| formula | space group | system | functional | remark | result | measured |
|---|---|---|---|---|---|---|
| GaBP2 | R3m | neutral Ga vacancy, 28-atom cell | PBEsol | doubtful | net spin moment of the cell 0.217 μB; largest spin moment on one atom 0.019 μB | - |
| InAlBN₃ | Cm, monoclinic | - | revPBE | doubtful: it includes the strain energy of another functional's geometry | energy of formation -0.47 eV/atom | - |
| Ni-Cu compound NiCu₃ | R3̄m, rhombohedral | (112̄0) face, 6.2 Å thick film | r2SCAN | doubtful: the cells may be in different spin or electronic states, so their differences needn't come from the stated change | density of states within about 0.2 eV of the Fermi level 0.562 states/eV per atom | - |
| Cd₂Zn₃S₄Te | R3m, rhombohedral | - | Stillinger-Weber (force field) | - | elastic constant C44 27.82 GPa; Poisson's ratio (Hill average) 0.326; longitudinal speed of sound in a polycrystal 5.281 km/s; transverse speed of sound in a polycrystal 2.683 km/s; elastic Debye temperature 313.3 K | - |
| Ti2Pt2SiGe | P-4m2 | Cu substituting for Pt, 1 in 8 | PBEsol | doubtful: the moment doesn't fit the electron count, so bands are partly filled on this k-mesh | net spin moment of the cell 0.622 μB; largest spin moment on one atom 0.074 μB | - |
| rutile GeO₂ | - | - | HSE06@PBE | - | calculated band gap 3.70 eV | band gap = 4.68 eV (rutile) |
| RbPb₂AsBr₂ | P6̄m2, hexagonal | (112̄0) face, 6.4 Å thick film | r2SCAN | - | electron affinity 3.77 eV | - |
| 2H-WS₂ | - | neutral W vacancy (VW), 24 atoms/cell | rev-vdW-DF2 | - | mean outward shift of the defect site's first shell of neighbours 0.006 Å; largest shift of a host atom 0.079 Å | - |
| Zr₂S₃Se | P3m1, trigonal | - | PBE+D3(BJ) | - | lattice constant a 3.660 Å; lattice constant c 11.72 Å | - |
| L11 NiCu | R-3m | - | PBEsol | - | mean Fermi velocity 3.541 10⁵ m/s | - |
| Sr-Ca compound SrCa₅ | C2/m, monoclinic | - | r2SCAN | - | volume 45.2 Å³/atom | - |
| sodium cadmium silicide Na₂CdSi | F4̄3m, cubic | - | PBE | - | lattice constant a 6.967 Å; density 3.663 g/cm³; mean distance to the nearest neighbour 3.017 Å; shortest distance between two atoms 3.017 Å | - |
| MnVO4 | Cmmm | - | PBEsol | - | volume 9.3 Å³/atom | - |
| In₃Ga₃P₂As₄ | Pm, monoclinic | S replacing P (SP) (next to 1 Ga and 3 In), 1 out of 4 | vdW-DF-C09 | doubtful: it includes the strain energy of another functional's geometry | substitution energy -0.44 eV | - |
| strontium iron oxide SrFe₂O₃ | Cmmm, orthorhombic | (100) face, 7.7 Å thick film | PBEsol | - | mean distance to the nearest neighbour 1.988 Å; distance between the film's outermost nuclei 5.866 Å; shortest distance between two atoms 1.859 Å | - |
| sodium rhenium oxide NaReO₄ | C2/c, monoclinic | - | LAK | - | calculated widest gap near the Fermi level 3.942 eV; calculated gap between filled and empty levels 3.942 eV | - |
| gallium aluminum arsenide GaAl₅As₆ | Cm, monoclinic | - | optB86b-vdW | - | calculated widest gap near the Fermi level 1.071 eV; calculated gap between filled and empty levels 1.071 eV | - |
| tungsten molybdenum oxide WMoO₆ | Pmc2₁, orthorhombic | 2D form, 1L nanosheet | PBE | doubtful | electron affinity 7.53 eV | - |
| titanium sulfide TiS₂ | I4̄2d, tetragonal | (110) face, 5.7 Å thick film | PBE | doubtful: it includes the strain energy of another functional's geometry | surface energy -0.07 J/m2 | - |
| InBP₂ | R3m, rhombohedral | - | PET-OMat-S (machine-learned potential) | - | shear modulus (Hill average) 44.03 GPa; Young's modulus (Hill average) 111.7 GPa; elastic constant C11 114.5 GPa; elastic constant C12 38.39 GPa; elastic constant C13 61.16 GPa; elastic constant C33 217.8 GPa | - |
| monoclinic HfO₂ | P2₁/c, monoclinic | neutral interstitial O (Oᵢ), 24-atom simulation cell, O-rich chemical potentials | PBEsol | - | defect formation energy 1.50 eV | - |
| β-LiPb | - | (110) face, 5.0 Å thick film | revPBE | - | work function 3.29 eV | - |
| SiGe | P3m1, trigonal | Al replacing Si (AlSi), 1 out of 18 | PET-OMat-S (machine-learned potential) | - | substitution energy 0.34 eV | - |
| 1T-FeCl2 | P-3m1 | sheet, 1 layer | PW91 | - | density of states within about 0.2 eV of the Fermi level 0.761 states/eV per atom; spin polarisation near the Fermi level -100 %; largest spin moment on one atom 3.531 μB | - |
| sodium carbide NaC | I4₁/acd, tetragonal | (110) face, 11.8 Å thick film | PBEsol | - | surface energy 0.46 J/m2 | - |
| Ag | Fm3̄m, cubic | - | SCAN | - | density of states within about 0.2 eV of the Fermi level 0.264 states/eV per atom; mean Fermi velocity 14.49 10⁵ m/s | - |
| indium gallium aluminum arsenide InGaAlAs₃ | P3m1, trigonal | - | MACE-MPA-0+D3(BJ) (machine-learned potential) | - | shear modulus (Hill average) 27.68 GPa; Young's modulus (Hill average) 73.33 GPa; elastic constant C11 116.7 GPa; elastic constant C12 50.08 GPa; elastic constant C13 40.73 GPa; elastic constant C33 130.9 GPa | - |
| cadmium zinc sulfide CdZnS₂ | P3m1, trigonal | - | Stillinger-Weber (force field) | - | volume 22.2 Å³/atom | - |
| BaHfSbBi | R3m, rhombohedral | neutral Ba-on-Hf antisite (BaHf), relative to the pure elements, supercell of 28 atoms | PET-OMAD-S (machine-learned potential) | - | defect formation energy -0.17 eV | - |
| mercury magnesium selenide HgMgSe₂ | P6₃mc, hexagonal | Br replacing Se (BrSe) (next to 1 Hg and 3 Mg), 1 out of 16 | r2SCAN | - | lattice constant a 4.337 Å; lattice constant c 14.04 Å; mean distance from the doped site to its 4 nearest neighbours 2.951 Å; change in volume per atom 2.459 % | - |
| tetragonal scheelite BiVO4 | I41/a | Mg substituting for Bi, 1 in 4 | PET-OMAD-S (machine-learned potential) | - | substitution energy -1.05 eV | - |
| TaSTe | R3m, rhombohedral | 2D form, 2 ML | rVV10 | - | calculated band gap 0.00 eV | - |